Simulation summary

According to HSE06 on r²SCAN geometries, an O atom (bonded to 1 In, 1 Ga and 1 Zn; 3.46 Å from the defect) at interstitial H (charge -1; as H on metal; nearest metals In at 1.8 Å, In at 1.9 Å, Zn at 2.6 Å, Ga at 2.8 Å and In at 3.4 Å) in low-density a-InGaZnO₄ model with ρ = 5.24 g·cm⁻³ (remark: such values missed their lab check; a learned potential made the glass; usually not the lowest form at this charge; includes a lasting rearrangement of the glass) has a NQCC C_Q for ¹⁷O of 5.33 MHz. At the r²SCAN+rVV10 level, the reaction Si-O + HF → Si-F + H-O of one molecule with one Si-O bond in amorphous SiO2 of low density (at one 1.62 Å bond picked for a low transition state, with the attacked Si bonded to 4 O, and the leaving O to 2 Si at an angle of 129° to the bond) (remark: the glass is a bond-switching model) shows a zero-point vibrational energy correction for the pre-reactive complex with respect to the separated molecule and glass of 0.06 eV.